First-principles data

crystal  symmetry  method  result
Pd2Pt3Cu2  C2/m  r2SCAN  Pd 4d partial density of states at the Fermi level per eV per Pd atom 0.99; Pt 5d partial density of states at the Fermi level per eV per Pt atom 1.22; Cu 3d partial density of states at the Fermi level per eV per Cu atom 0.27
WNiPd  Cmcm  r2SCAN  W 5d partial density of states at the Fermi level per eV per W atom 0.77; Ni 3d partial density of states at the Fermi level per eV per Ni atom 0.46; Pd 4d partial density of states at the Fermi level per eV per Pd atom 0.29